{"formula": "Ba2YMnTe5", "sg": "Cmc21", "xc": "r2SCAN+rVV10", "Fermi-level density of states [per eV per atom]": 0.33}